{"formula": "Ba5NiPd3Zn", "sg": "Cmc21", "xc": "r²SCAN", "formation energy [eV per atom]": -0.37}
{"formula": "cubic KNaTa2O6", "sg": "Fm-3m, #225", "xc": "r²SCAN", "formation energy [eV per atom]": -2.90}
{"formula": "rhombohedral Ra7Ba25O32", "sg": "R-3m, #166", "xc": "r²SCAN", "formation energy [eV per atom]": -2.71}
{"formula": "tetragonal BaSc3Bi", "sg": "I4/mmm, #139", "xc": "r2SCAN+rVV10", "formation energy [eV per atom]": -0.47}